DFT results

## Ti3IrO (space group I4/mcm), In substituting for Ir, 1 in 8
BLYP results
electronic DOS in a window of about ±0.4 eV centered on the Fermi energy: 0.904 states/eV per atom

## BaSi2 (space group P6/mmm, #191), Ni substitutional on Si, site fraction 1/24
LDA results
electronic DOS in a window of about ±0.4 eV centered on the Fermi energy: 0.487 states/eV per atom